Calculated properties

formula; space group; system; method; remark; result
ZrInCuSe3; Cmcm; Nb substitutional on Zr; r2SCAN with HSE06 band edges; -; "ε(0/1-) − Ev 0.57 eV; Ec − ε(0/1-) 0.22 eV"
Al2GaSb3; Cc; H in an interstitial position; DD-RSH-CAM; -; "ε(1+/1-) − Ev 0.54 eV; Ec − ε(1+/1-) 1.10 eV"
TaAlO4; C2/m; W substitutional on Ta; DD-RSH-CAM; -; "ε(0/1-) − Ev 5.85 eV; Ec − ε(0/1-) 1.62 eV"
TiSnO4; I41md; Ti vacancy; r2SCAN with HSE06 band edges; -; "ε(3-/4-) − Ev 1.40 eV; Ec − ε(3-/4-) 2.03 eV"
Sn2CdMgAs4; I-4; vacant Cd site; HSE06; further charges may be stable; "ε(2+/1+) − Ev 0.27 eV; Ec − ε(2+/1+) 0.57 eV; ε(1+/0) − Ev 0.32 eV; Ec − ε(1+/0) 0.52 eV; ε(0/2-) − Ev 0.35 eV; Ec − ε(0/2-) 0.50 eV"
InCuTe2; I-42d; vacant Te site; DD-RSH-CAM; -; "ε(0/1-) − Ev 1.08 eV; Ec − ε(0/1-) 0.26 eV; ε(1-/2-) − Ev 1.09 eV; Ec − ε(1-/2-) 0.25 eV"
α-GaAgO2; -; Ga self-interstitial; r2SCAN with HSE06 band edges; further charges may be stable; ε(3+/2+) − Ev 0.36 eV
BeAg2GeSe4; I-4; F substitutional on Se; HSE06; -; "ε(1+/0) − Ev 0.57 eV; Ec − ε(1+/0) 1.13 eV; ε(0/1-) − Ev 0.86 eV; Ec − ε(0/1-) 0.84 eV"
wurtzite AlSb; -; O substitutional on Sb; DD-RSH-CAM; further charges may be stable; "ε(1+/1-) − Ev 0.65 eV; Ec − ε(1+/1-) 1.05 eV"
SnCaSr; Pnma; vacant Sn site; HSE06; further charges may be stable; "ε(2+/1+) − Ev 0.48 eV; Ec − ε(2+/1+) 0.19 eV"
CaMgGe; Pnma; interstitial Ca; DD-RSH-CAM; further charges may be stable; "ε(2+/1+) − Ev 0.14 eV; Ec − ε(2+/1+) 0.05 eV; ε(1+/0) − Ev 0.17 eV; Ec − ε(1+/0) 0.01 eV"
wurtz-stannite HgCu2SiSe4; -; H in an interstitial position; HSE06; -; "ε(1+/1-) − Ev 0.80 eV; Ec − ε(1+/1-) 0.25 eV"
BiBaSbO6; P-31c; Nd substitutional on Bi; HSE06; 4f levels left out; ε(1-/2-) − Ev 1.90 eV
CuLa3SiS7; P63; vanadium substitutional on Cu; DD-RSH-CAM; further charges may be stable; ε(2+/1+) − Ev 1.05 eV
amorphous Si3N4; -; Se on Si's site, mean over sites; HSE06; "this method failed its lab check in oxides; a learned potential made the glass; the carrier often lies away from the defect"; "ε(2+/0) − Ev 0.56 eV; Ec − ε(2+/0) 3.65 eV"
R-Nb2O5; C2/m; S on O's site, site 4i at 0.15 0 0.51; r2SCAN with HSE06 band edges; further charges may be stable; "ε(4+/0) − Ev 2.70 eV; Ec − ε(4+/0) 1.02 eV"